According to DFT-PBEsol, Pt₂Si₃(0001) (space group P6₃/mmc) (6.0-Å-thick slab) (remark: doubtful) has a D(E) averaged from about 0.2 eV below to about 0.2 eV above E_F of 0.318 states/eV per atom.